Relaxed structures from a DFT study of N on S's site next to Ta on W's site in WS2 (P63/mmc); 2H polytype, at the measured lattice

They can include metastable forms, forms that only their symmetry keeps from distorting, and reference structures, such as a clean host or a free molecule. Many lattices were held, and may come from another functional. Learned potentials proposed many of the starting structures, and made any amorphous part.

A supercell with the defect (1 N, 47 S, 1 Ta and 23 W atoms), relaxed in r2SCAN:
72
Lattice="-9.459 5.4612 0 -9.459 -5.4612 0 3.153 0 12.323" pbc="T T T"
S -7.878 -4.555 1.506
S -12.606 -1.827 1.506
S -9.453 -1.826 1.508
S -6.299 -1.823 1.506
S -3.142 -1.822 1.505
S -14.181 0.907 1.506
S -11.031 0.906 1.506
S -7.878 0.905 1.505
S -4.722 0.905 1.504
S -1.571 0.902 1.506
S -9.459 3.639 1.504
S -6.302 3.638 1.504
W -9.454 -3.648 3.07
W -6.299 -3.647 3.068
W -14.181 -0.916 3.067
W -11.029 -0.917 3.07
W -7.876 -0.917 3.071
W -4.721 -0.916 3.069
W -1.571 -0.915 3.073
W -12.605 1.816 3.07
W -9.453 1.814 3.067
W -6.299 1.813 3.066
W -3.146 1.814 3.07
W -7.877 4.544 3.069
S -7.876 -4.555 4.633
S -12.607 -1.825 4.635
S -9.454 -1.827 4.636
S -6.299 -1.826 4.635
S -3.148 -1.826 4.637
S -14.182 0.904 4.634
S -11.029 0.904 4.634
S -7.876 0.905 4.633
S -4.725 0.904 4.634
S -1.572 0.906 4.638
S -9.455 3.632 4.632
S -6.297 3.633 4.629
S -7.882 4.515 7.515
S -9.493 -3.622 7.699
S -6.271 -3.622 7.699
S -14.201 -0.903 7.709
S -11.049 -0.906 7.716
S -7.882 -0.929 7.707
S -4.715 -0.906 7.716
S -1.563 -0.903 7.709
S -12.591 1.832 7.708
S -9.459 1.808 7.694
S -6.305 1.809 7.695
S -3.172 1.832 7.709
Ta -7.883 -4.625 9.244
W -9.376 3.661 9.225
W -6.39 3.663 9.226
W -12.637 -1.804 9.272
W -9.47 -1.814 9.27
W -6.294 -1.813 9.27
W -3.129 -1.805 9.271
W -14.164 0.926 9.267
W -11.026 0.916 9.268
W -7.883 0.9 9.254
W -4.74 0.915 9.269
W -1.602 0.926 9.268
N -7.882 4.523 10.225
S -9.474 -3.65 10.824
S -6.289 -3.649 10.824
S -14.252 -0.903 10.809
S -11.046 -0.904 10.829
S -7.881 -0.915 10.825
S -4.716 -0.905 10.829
S -1.512 -0.905 10.809
S -12.587 1.831 10.829
S -9.431 1.847 10.811
S -6.333 1.848 10.81
S -3.177 1.831 10.829

A supercell with the defect (1 N, 47 S, 1 Ta and 23 W atoms), relaxed in HSE06:
72
Lattice="-9.459 5.4612 0 -9.459 -5.4612 0 3.153 0 12.323" pbc="T T T"
S -7.878 -4.556 1.517
S -12.606 -1.827 1.516
S -9.453 -1.826 1.518
S -6.299 -1.823 1.517
S -3.143 -1.822 1.516
S -14.181 0.907 1.516
S -11.031 0.906 1.517
S -7.878 0.904 1.515
S -4.722 0.905 1.515
S -1.571 0.903 1.517
S -9.458 3.639 1.515
S -6.302 3.638 1.515
W -9.454 -3.648 3.069
W -6.299 -3.647 3.067
W -14.181 -0.916 3.066
W -11.029 -0.917 3.069
W -7.876 -0.917 3.069
W -4.722 -0.916 3.068
W -1.571 -0.915 3.072
W -12.605 1.816 3.069
W -9.453 1.814 3.066
W -6.299 1.813 3.065
W -3.147 1.814 3.069
W -7.877 4.544 3.068
S -7.876 -4.555 4.62
S -12.607 -1.825 4.622
S -9.454 -1.827 4.623
S -6.3 -1.827 4.622
S -3.148 -1.825 4.624
S -14.182 0.904 4.621
S -11.029 0.904 4.621
S -7.876 0.905 4.62
S -4.725 0.905 4.621
S -1.572 0.906 4.624
S -9.455 3.633 4.619
S -6.297 3.633 4.616
S -7.882 4.511 7.527
S -9.496 -3.622 7.714
S -6.268 -3.622 7.713
S -14.203 -0.902 7.724
S -11.05 -0.907 7.729
S -7.881 -0.931 7.719
S -4.713 -0.906 7.728
S -1.56 -0.902 7.724
S -12.588 1.833 7.721
S -9.458 1.808 7.708
S -6.306 1.808 7.709
S -3.175 1.833 7.722
Ta -7.882 -4.626 9.247
W -9.373 3.66 9.228
W -6.393 3.662 9.229
W -12.639 -1.803 9.273
W -9.471 -1.813 9.27
W -6.293 -1.813 9.27
W -3.126 -1.804 9.272
W -14.16 0.927 9.269
W -11.026 0.915 9.269
W -7.883 0.897 9.255
W -4.739 0.914 9.269
W -1.606 0.928 9.27
N -7.882 4.523 10.213
S -9.48 -3.646 10.813
S -6.283 -3.645 10.813
S -14.25 -0.901 10.799
S -11.047 -0.904 10.817
S -7.881 -0.917 10.814
S -4.715 -0.905 10.818
S -1.513 -0.902 10.798
S -12.583 1.832 10.819
S -9.431 1.843 10.799
S -6.333 1.843 10.799
S -3.181 1.832 10.819

A supercell with the defect (1 N, 47 S, 1 Ta and 23 W atoms), relaxed in PBEsol:
72
Lattice="-9.459 5.4612 0 -9.459 -5.4612 0 3.153 0 12.323" pbc="T T T"
S -7.878 -4.558 1.503
S -12.605 -1.83 1.502
S -9.452 -1.829 1.504
S -6.298 -1.825 1.503
S -3.142 -1.825 1.504
S -14.18 0.905 1.502
S -11.029 0.904 1.503
S -7.877 0.902 1.501
S -4.72 0.903 1.501
S -1.57 0.901 1.506
S -9.456 3.637 1.504
S -6.301 3.636 1.501
W -9.452 -3.65 3.069
W -6.298 -3.649 3.065
W -14.18 -0.919 3.065
W -11.028 -0.92 3.067
W -7.875 -0.92 3.068
W -4.721 -0.919 3.068
W -1.569 -0.918 3.073
W -12.604 1.813 3.068
W -9.451 1.811 3.066
W -6.298 1.81 3.063
W -3.145 1.812 3.069
W -7.875 4.541 3.068
S -7.874 -4.558 4.633
S -12.606 -1.827 4.633
S -9.453 -1.829 4.634
S -6.299 -1.83 4.633
S -3.147 -1.828 4.636
S -14.181 0.902 4.632
S -11.027 0.901 4.632
S -7.875 0.902 4.631
S -4.725 0.902 4.633
S -1.571 0.904 4.637
S -9.453 3.629 4.633
S -6.296 3.63 4.629
S -7.883 4.515 7.517
S -9.495 -3.619 7.699
S -6.271 -3.619 7.699
S -14.202 -0.9 7.711
S -11.05 -0.903 7.718
S -7.883 -0.927 7.708
S -4.716 -0.903 7.717
S -1.564 -0.9 7.711
S -12.592 1.835 7.71
S -9.46 1.811 7.696
S -6.306 1.812 7.697
S -3.173 1.835 7.711
Ta -7.884 -4.62 9.244
W -9.38 3.663 9.228
W -6.388 3.664 9.23
W -12.638 -1.801 9.274
W -9.472 -1.812 9.271
W -6.295 -1.812 9.271
W -3.131 -1.802 9.273
W -14.166 0.93 9.27
W -11.027 0.919 9.271
W -7.884 0.901 9.256
W -4.741 0.918 9.271
W -1.602 0.93 9.271
N -7.883 4.525 10.221
S -9.476 -3.644 10.827
S -6.289 -3.643 10.826
S -14.25 -0.9 10.812
S -11.047 -0.901 10.831
S -7.882 -0.914 10.827
S -4.718 -0.902 10.832
S -1.516 -0.903 10.811
S -12.588 1.834 10.832
S -9.433 1.847 10.813
S -6.333 1.847 10.813
S -3.178 1.834 10.833

A supercell with the defect (1 N, 47 S, 1 Ta and 23 W atoms), relaxed in RPBE:
72
Lattice="-9.459 5.4612 0 -9.459 -5.4612 0 3.153 0 12.323" pbc="T T T"
S -7.878 -4.557 1.488
S -12.606 -1.829 1.488
S -9.453 -1.828 1.49
S -6.299 -1.825 1.489
S -3.142 -1.824 1.486
S -14.181 0.905 1.488
S -11.031 0.904 1.488
S -7.878 0.902 1.487
S -4.722 0.903 1.486
S -1.571 0.9 1.486
S -9.459 3.637 1.485
S -6.301 3.636 1.487
W -9.454 -3.65 3.069
W -6.299 -3.649 3.068
W -14.181 -0.919 3.067
W -11.029 -0.919 3.069
W -7.876 -0.92 3.07
W -4.721 -0.918 3.068
W -1.571 -0.918 3.071
W -12.605 1.814 3.069
W -9.453 1.812 3.066
W -6.299 1.81 3.065
W -3.146 1.811 3.069
W -7.877 4.542 3.068
S -7.876 -4.557 4.649
S -11.029 0.903 4.65
S -7.877 0.903 4.65
S -9.455 3.63 4.648
S -6.298 3.631 4.646
S -12.607 -1.827 4.652
S -9.454 -1.829 4.652
S -6.299 -1.828 4.651
S -3.148 -1.827 4.653
S -14.182 0.903 4.65
S -4.725 0.902 4.65
S -1.572 0.904 4.653
S -7.882 4.517 7.509
S -9.494 -3.62 7.682
S -6.27 -3.619 7.681
S -14.2 -0.901 7.693
S -11.049 -0.905 7.699
S -7.881 -0.927 7.689
S -4.715 -0.904 7.698
S -1.563 -0.901 7.693
S -12.591 1.834 7.691
S -9.459 1.81 7.678
S -6.305 1.811 7.679
S -3.172 1.834 7.692
Ta -7.883 -4.617 9.247
W -9.381 3.661 9.229
W -6.386 3.663 9.23
W -12.637 -1.802 9.272
W -9.47 -1.812 9.27
W -6.294 -1.812 9.27
W -3.129 -1.802 9.271
W -14.164 0.929 9.268
W -11.026 0.918 9.269
W -7.883 0.901 9.254
W -4.74 0.917 9.269
W -1.602 0.929 9.269
N -7.882 4.526 10.244
S -9.475 -3.645 10.842
S -6.287 -3.644 10.842
S -14.248 -0.901 10.828
S -11.046 -0.902 10.846
S -7.881 -0.914 10.842
S -4.717 -0.903 10.846
S -1.515 -0.902 10.827
S -12.586 1.833 10.846
S -9.432 1.846 10.829
S -6.332 1.847 10.828
S -3.177 1.833 10.847
